When monoclinic Mo₂WGa₃O₁₂ (space group #12) is calculated with SevenNet-l3i5 (machine-learned potential) (remark: without LO-TO splitting), the ω_max(Γ) is 845 cm^-1.

When trigonal KMoOsO₆ (space group #149) is calculated with r2SCAN, the photon energy at which the absorption coefficient reaches 10 μm⁻¹ is 1.751 eV, the reflectance at 589 nm is 23.87 %, the n at 589 nm is 2.053, the extinction coefficient k at 589 nm is 1.211, the n at 193 nm is 2.111 and the extinction coefficient k at 193 nm is 0.629.

When monoclinic Cr₂CdC (space group #8) (up-up-down spin configuration) is calculated with r2SCAN (remark: doubtful), the largest single-site spin moment (m_max) is 2.492 μB and the magnetic energy difference ΔE vs. the FM-start calculation is -92.48 meV per Cr atom.

When orthorhombic KCaClBr₂ (space group #63) is calculated with r2SCAN, the bulk modulus B0 is 23 GPa.

We ran r2SCAN on TiNbCu4Al2 (space group P4/mmm) (+2% biaxial strain in the (001) plane) (remark: doubtful) and found that its strain-induced change in total energy is 4.788 meV atom⁻¹.

We ran LDA on monoclinic Lu₂Mo₂C₃ (space group #12) and found that its density of states within about 0.2 eV of the Fermi energy is 0.320 states/eV per atom.

When tetragonal Ni₄FeAl₅ (space group #123) is calculated with MACE-MPA-0 (machine-learned potential), the lowest q = 0 optical phonon frequency ν_opt (minus sign if imaginary) is 94.64 cm^-1.

We ran BEEF-vdW on rhombohedral Sr₂AsCl (space group #166) and found that its bulk modulus B0 is 27 GPa.

When monoclinic Ba₂BiTaO₆ (under uniaxial strain of -4.5% in the [010] direction) is calculated with PBEsol, the volume is 15.2 Å3/atom.

When rhombohedral Sc₄SeS₂ (space group #166) is calculated with mBEEF, the density of states within about 0.2 eV of the Fermi energy is 0.550 states/eV per atom.

When monoclinic CoNi₄Cu₃ (space group #10) (+1% equibiaxial strain in (001)) is calculated with PBEsol, the theoretical bandgap is 0.00 eV.

When rhombohedral InAl₆P₇ (space group #160) is calculated with PBEsol, the volume is 21.1 Å3/atom.